When gaseous RuH3 (name: ruthenium trihydride) is calculated with G0W0@ωB97X-D3(BJ)//ωB97X-D3(BJ) (remark: not checked against measurements), the binding energy of occupied level 7 counted down from the HOMO, degenerate levels counted once is 12.1 eV. We ran rev-vdW-DF2//r2SCAN+rVV10 on ZnEt2 adsorbed on bare diamond(100), with symmetric dimers (2×1) (coverage 0.99 per nm², reacted: split into ZnC2H5 (on C) and C2H5 (on C), 1 Zn-C bond opened) (remark: the same calculation in r2SCAN+rVV10 missed its lab check; other products may be lower) and found that its adsorption energy with surface reaction, referenced to the gas-phase molecule (exothermic negative) is -3.96 eV. When the [Ge(C$_2$H$_2$O$_3$)(OH)$_4$]²⁻ anion in water (octahedral, singlet, ligand bound by 1 alcohol O and 1 carboxyl O; ligand, in any protonation state: glycolate) is calculated with ωB97M-V/SMD//B3LYP-D4 with no outer waters, the WBI(Ge–O_alcohol) is 0.54, the Wiberg bond index between Ge and the carboxyl O of the ligand is 0.36, the smallest WBI between Ge and coordinated OH⁻ is 0.56 and the Ge–OH Wiberg bond order (highest value) is 0.59. When a tin-on-gallium substitution next to a manganese-on-gallium substitution (SnGa–MnGa) in wurtzite GaN (P6$_3$mc) (charge 0, spin 5/2, about C1 symmetry, nucleus: Ga with 4 N at 1.91 to 1.96 Å, 3.19 Å from the atom with the most spin) is calculated with r2SCAN on HSE06 geometries (remark: the isotropic part lacks core polarization; in a test radical the isotropic part was over 25% off the all-electron value), the ⁶⁹Ga isotropic hyperfine coupling is 10.5 MHz and the anisotropic part (A∥ − a$_{iso}$)/2 of the ⁶⁹Ga hyperfine interaction is 0.61 MHz.